First-principles data

Q: What does r2SCAN+rVV10 give for C6H15SSb in P31c?
A: The me* (DOS) is 1.9 m_e, the conduction-band effective DOS at room temperature is 6.4e+19 per cm³, the energy separation to the next conduction band is 0.31 eV, the hole eff. mass is 22 m_e, the valence band DOS mass is 20 m_e and the VB effective density of states at room temperature is 2.2e+21 per cm³.

Q: What does r2SCAN+rVV10 give for Sr17Ta10S42 in P1?
A: The me* (DOS) is 7.1 m_e, the conduction-band effective DOS at room temperature is 4.8e+20 per cm³, the energy separation to the next conduction band is 0.01 eV, the hole eff. mass is 23 m_e, the valence band DOS mass is 6.1 m_e and the VB effective density of states at room temperature is 3.8e+20 per cm³.

Task: estimate the r2SCAN result for Sb2P5O16 in Pc.
Answer: me* (DOS) 3.5 m_e, conduction-band effective DOS at room temperature 1.6e+20 per cm³, splitting between the lowest CB and the next like-spin CB 0.00 eV, absolute energy difference between the majority- and minority-spin conduction band edges 3.81 eV, hole eff. mass 6.6 m_e and valence band DOS mass 4.5 m_e

Q: What does r2SCAN give for CeRhSe3 in Pnma?
A: The me* (DOS) is 2.8 m_e, the conduction-band effective DOS at room temperature is 1.2e+20 per cm³, the splitting between the lowest CB and the next like-spin CB is 0.00 eV, the hole eff. mass is 0.75 m_e, the valence band DOS mass is 0.82 m_e and the VB effective density of states at room temperature is 1.8e+19 per cm³.

Task: estimate the r2SCAN+rVV10 result for antimony oxysulfide in P4/nmm.
Answer: me* (DOS) 2.9 m_e, conduction-band effective DOS at room temperature 1.3e+20 per cm³, energy separation to the next conduction band 0.00 eV, hole eff. mass 0.049 m_e, valence band DOS mass 0.47 m_e and VB effective density of states at room temperature 8.1e+18 per cm³

Q: What does r2SCAN+U+rVV10 give for KCaVBr6 in C2/c?
A: The me* (DOS) is 6.5 m_e, the conduction-band effective DOS at room temperature is 4.2e+20 per cm³, the splitting between the lowest CB and the next like-spin CB is 0.00 eV, the absolute energy difference between the majority- and minority-spin conduction band edges is 1.24 eV, the hole eff. mass is 6.3 m_e and the valence band DOS mass is 6.3 m_e.

Q: What does r2SCAN give for cubic double perovskite Ba2YBiO6?
A: The me* (DOS) is 1.1 m_e, the conduction-band effective DOS at room temperature is 2.8e+19 per cm³, the energy separation to the next conduction band is 2.33 eV, the hole eff. mass is 2.2 m_e, the valence band DOS mass is 7.2 m_e and the VB effective density of states at room temperature is 4.9e+20 per cm³.

Q: What does r2SCAN give for Bi4MnS7 in C2/m?
A: The me* (DOS) is 0.32 m_e, the conduction-band effective DOS at room temperature is 4.6e+18 per cm³, the splitting between the lowest CB and the next like-spin CB is 0.37 eV, the hole eff. mass is 1.1 m_e, the valence band DOS mass is 1.3 m_e and the VB effective density of states at room temperature is 3.7e+19 per cm³.

Task: estimate the r2SCAN result for RbDy2CuS4 in Cmcm.
Answer: me* (DOS) 0.87 m_e, conduction-band effective DOS at room temperature 2.1e+19 per cm³, energy separation to the next conduction band 0.00 eV, hole eff. mass 1.1 m_e, valence band DOS mass 1.3 m_e and VB effective density of states at room temperature 3.9e+19 per cm³

Task: estimate the r2SCAN result for K2Mg3H8 in C2/m.
Answer: me* (DOS) 0.62 m_e, conduction-band effective DOS at room temperature 1.2e+19 per cm³, energy separation to the next conduction band 1.11 eV, hole eff. mass 2.0 m_e, valence band DOS mass 4.8 m_e and VB effective density of states at room temperature 2.6e+20 per cm³

Q: What does r2SCAN give for Ca2HgAsP in Cmc2_1?
A: The me* (DOS) is 0.18 m_e, the conduction-band effective DOS at room temperature is 1.9e+18 per cm³, the energy separation to the next conduction band is 0.38 eV, the hole eff. mass is 0.41 m_e, the valence band DOS mass is 0.57 m_e and the VB effective density of states at room temperature is 1.1e+19 per cm³.

Task: estimate the r2SCAN+rVV10 result for GdScCl6 in C2.
Answer: me* (DOS) 24 m_e, conduction-band effective DOS at room temperature 2.9e+21 per cm³, splitting between the lowest CB and the next like-spin CB 0.00 eV, absolute energy difference between the majority- and minority-spin conduction band edges 0.13 eV, hole eff. mass 1.9 m_e and in-plane mh* 4.9 m_e

Task: estimate the r2SCAN+rVV10 result for Cs2NaAlP2 in Ibam.
Answer: me* (DOS) 0.66 m_e, conduction-band effective DOS at room temperature 1.4e+19 per cm³, energy separation to the next conduction band 0.52 eV, hole eff. mass 2.2 m_e, valence band DOS mass 3.7 m_e and VB effective density of states at room temperature 1.8e+20 per cm³

Q: What does r2SCAN+U give for BaCo2Sn2O7 in C2/m?
A: The me* (DOS) is 0.30 m_e, the conduction-band effective DOS at room temperature is 4.1e+18 per cm³, the splitting between the lowest CB and the next like-spin CB is 1.64 eV, the hole eff. mass is 7.5 m_e, the valence band DOS mass is 6.5 m_e and the VB effective density of states at room temperature is 4.2e+20 per cm³.

Task: estimate the r2SCAN+rVV10 result for ReOF4 in C2/c.
Answer: me* (DOS) 12 m_e, conduction-band effective DOS at room temperature 1.1e+21 per cm³, splitting between the lowest CB and the next like-spin CB 0.00 eV, valence band DOS mass 24 m_e, VB effective density of states at room temperature 2.9e+21 per cm³ and valence-band separation Ev1 − Ev2 within the VBM spin channel 0.01 eV

Q: What does r2SCAN give for Ag3Sc3ZrSe8 in R-3m?
A: The me* (DOS) is 1.7 m_e, the conduction-band effective DOS at room temperature is 5.3e+19 per cm³, the energy separation to the next conduction band is 0.00 eV, the hole eff. mass is 0.38 m_e, the valence band DOS mass is 0.75 m_e and the VB effective density of states at room temperature is 1.6e+19 per cm³.